Simulation summary

diamond cubic silicon (Fd-3m, no. 227), Y_{i}, charge 0, spin 3/2, about Td symmetry, nucleus: Si with 4 Si at 2.30 to 2.50 Å and 1 Y at 2.57 Å, 2.57 Å from the atom with the most spin, mean of 4 alike by r2SCAN on HSE06 geometries (remark: the ground state is unsure; probably depends on the cell's size) -> net spin on the atom (in its Voronoi cell) 0.058 electrons